{"formula": "Y11Ni4In9", "sg": "Cmmm", "case": "(110) surface", "xc": "r2SCAN", "work function [eV]": 3.35}
{"formula": "Ga₁₁O₁₅N", "sg": "P1", "xc": "HSE06", "theoretical band gap with spin-orbit coupling [eV]": 3.49}
{"formula": "CdZn₂Se₃", "sg": "Cc", "case": "Na atom occupying a Zn lattice site", "xc": "the study of a defect (r2SCAN+rVV10, against HSE06's band edges)", "defect's formation energy in mid-gap, under the growth that favours it [eV]": 0.65}
{"formula": "Ga₂Te₅", "sg": "I4/m", "xc": "HSEsol", "energy of formation [eV/atom]": -0.30}